Calculated properties

When Sc3MoN4 (I-43m) is calculated with r²SCAN+rVV10, the total magnetic moment per atom is 0.0 μ_B/atom.
When Bi4Sb2Se3 (P-3m1) is calculated with rev-vdW-DF2, the total magnetic moment per atom is 0.0 μ_B/atom.
When Bi15Sc16GaO48 (R3) is calculated with r²SCANh, the total magnetic moment per atom is 0.0 μ_B/atom.
When Ca2Mg(CO3)3 (P-3c1) is calculated with r²SCAN+rVV10, the total magnetic moment per atom is 0.0 μ_B/atom.
When Ca12Ga14O33 (I-4) is calculated with r²SCAN, the total magnetic moment per atom is 0.0 μ_B/atom.
When Ti4CrGe3 (P-31m) is calculated with r²SCAN, the total magnetic moment per atom is 0.1 μ_B/atom.
We ran r²SCAN+rVV10 on BaSr3Zr4O12 (I4mm) and found that its total magnetic moment per atom is 0.0 μ_B/atom.
When BaMg2(AsO4)2 (R-3) is calculated with r²SCAN, the total magnetic moment per atom is 0.0 μ_B/atom.
When Sc5HfN5 (C2/m) is calculated with r²SCAN, the total magnetic moment per atom is 0.0 μ_B/atom.
When Ho2CoAl8 (P4/mmm) is calculated with r²SCAN (remark: 4f moments left out), the total magnetic moment per atom is 0.0 μ_B/atom.
We ran r²SCAN on DyNiGe (Pnma) (remark: 4f moments left out) and found that its total magnetic moment per atom is 0.0 μ_B/atom.
When Sn3Te4 (R-3m) is calculated with optB86b-vdW, the total magnetic moment per atom is 0.0 μ_B/atom.
When Zr31ReGa16 (Fmm2) is calculated with r²SCAN, the total magnetic moment per atom is 0.0 μ_B/atom.
We ran r²SCAN+rVV10 on Ag12Zn12In11NbSe36 (Cm) (remark: the magnetic order is undecided) and found that its total magnetic moment per atom is 0.0 μ_B/atom.
We ran r²SCAN on Co11PdGa24 (I4/mmm) and found that its total magnetic moment per atom is 0.0 μ_B/atom.
We ran r²SCAN on CeNi4In (F-43m) (remark: the magnetic order is undecided) and found that its total magnetic moment per atom is 0.1 μ_B/atom.